Calculated properties

stannite-type Cu2GeSe4Zn / DFT-LDA (remark: doubtful: it includes the strain energy of another functional's geometry) / ΔE_f -0.3 eV per atom
CdRhSi2 (P4/nmm) / DFT-LDA (remark: doubtful: it includes the strain energy of another functional's geometry) / ΔE_f -0.3 eV per atom
Ca5Cu4Pd (P4/mmm) / GGA-PBEsol / ΔE_f -0.1 eV per atom
OSc3 (R-3c) / r2SCAN meta-GGA / ΔE_f -1.6 eV per atom